GGA-PBEsol predicts that RuMnV4 (P4/mmm) has a volume per atom of 12.5 Å^3/atom.